Simulation summary

Sr2Pb2EuCu3O8 (space group P4/mmm), (100) surface, ending in Sr2EuCuO4 over Pb2Cu2O4
functional: r²SCAN
work function: 3.4 eV

stannite Cu2CdSnS4 (space group I-42m), Cd vacancy
functional: r2SCAN with HSE06 band edges
remark: further charges may be stable
acceptor ionization energy (-/0): 0.08 eV
(-/0) level's depth below the conduction band minimum: 0.98 eV
(2-/-) level relative to the valence band maximum: 0.35 eV
(2-/-) level's depth below the conduction band minimum: 0.72 eV

Ba3NF3 (space group P21/m, no. 11), nitrogen vacancy (V_N), assuming phase equilibrium with the bulk decomposition products
functional: r2SCAN with HSE06 band edges
remark: further charges may be stable
formation energy with the Fermi level at midgap: 0.53 eV

HP2-SiS2 (space group P21/c, no. 14), chlorine substitutional on sulfur (Cl_S), 4e site (0.41, 0.14, 0.58)
functional: r2SCAN with HSE06 band edges
300 K emission peak width (FWHM) for capture of a VBM hole by the 0 charge state: 0.58 eV